Calculated properties

## atomic Ni adsorbed on Ni-terminated δ-Ni2Si(100) (axes b < a < c) precovered with 1.9 PF3 per nm², slab area 1.05 × 10⁻¹⁴ cm² per cell
rev-vdW-DF2 results
q_ads (Bader): -0.07 e
Δφ on adsorption: -0.04 eV
maximum harmonic vibrational wavenumber of the adsorbate: 207 1/cm

## gaseous Ga(SiCl3)Cl2, name: dichloro(trichlorosilyl)gallium
binary-encounter-Bethe (BEB) theory on G0W0 levels//ωB97X-D3(BJ) results
remark: not checked against measurements
total ionisation cross section σ_ion for 100 eV electrons: 20.8 Å²
total ionisation cross section σ_ion for 200 eV electrons: 16.3 Å²
total ionisation cross section σ_ion for 500 eV electrons: 9.58 Å²
total ionisation cross section σ_ion for 1000 eV electrons: 5.85 Å²

## the gas-phase protolysis TaI5 + CH3CH2OH → Ta(CH3CH2O)I4 + HI
ωB97X-D3(BJ) results
ΔrS(298 K, 1 bar): -5.5 J/(mol K)
zero-point vibrational energy contribution to the heat of reaction: -11.3 kJ/mol

## bare C54-TiSi2(001), C atom (bonded to N and 3 C; one of 2 alike) of intact adsorbed SiH2(NHtBu)2, coverage 0.64 per nm²
r2SCAN ΔSCF on r2SCAN+rVV10 geometries results
remark: not checked against measurements; the thin slab distorts; the surface is metastable, as it has a lower form; at best metastable, as a reacted form is lower; the hole is probably overscreened in this small cell
core-level C 1s binding-energy shift (relative to C bonded to N and 3 C in gaseous SiH2(NHtBu)2, after adding the adsorbate-free surface's work function): -0.76 eV
final-state (screening) part of the C 1s shift (relative to C bonded to N and 3 C in gaseous SiH2(NHtBu)2, after adding the adsorbate-free surface's work function): -1.61 eV